Calculated properties

Ti2WMoC3 [P1], Cr substitutional on Ti (Cr_Ti) (site 2 of 2), site fraction 1/8
functional: PET-OMat-S (machine-learned potential)
substitution energy: 2.21 eV

Pb4Sn2S3Se3 [P1], Bi substituting for Sn (next to 2 S and 4 Se), 1 in 4
functional: hybrid DFT (HSE06)
remark: doubtful: it includes the strain energy of another functional's geometry
substitution energy: 0.62 eV

Ir2Pt [Cmcm], Ni substitutional on Pt (Ni_Pt), site fraction 1/12
functional: PET-OMat-S (machine-learned potential)
substitution energy: -0.12 eV

IGZO [R3m], As substitutional on Ga (As_Ga), site fraction 1/4
functional: DFT (r2SCAN)
remark: doubtful: two programs disagree under PBEsol
substitution energy: 4.02 eV

KHgC2N2I [Cmcm], Al substituting for Hg, 1 in 6
functional: SOGGA11
remark: doubtful: it includes the strain energy of another functional's geometry
substitution energy: 0.50 eV

MoSi2-type Ti2Pd, Ge substitutional on Ti (Ge_Ti), site fraction 1/18
functional: r²SCAN+SOC
remark: doubtful: it includes the strain energy of another functional's geometry
substitution energy: -0.27 eV

Zn3Ga5 [R-3m], Cd substitutional on Zn (Cd_Zn), site fraction 1/12
functional: AM05
remark: doubtful: it includes the strain energy of another functional's geometry
substitution energy: 0.18 eV

Ni2AuIn2 [P4/mbm], Pb substitutional on In (Pb_In), site fraction 1/12
functional: BLYP
remark: doubtful: it includes the strain energy of another functional's geometry
substitution energy: 0.70 eV